DFT results

formula  space group  system  method  DOS within ~0.2 eV of E$_{F}$ [states/eV per atom]  Drude plasma energy ħω_p averaged over directions [eV]  ab-plane unscreened plasma frequency [eV]  free-carrier plasma energy in the c direction [eV]  direction-averaged ρλ [10⁻¹⁶ Ω m²]  in-plane ρλ product [10⁻¹⁶ Ω m²]
V2WTa2  R-3m  on the lattice of V2WMo2  DFT-r2SCAN  1.152  7.269  7.252  7.301  5.002  4.898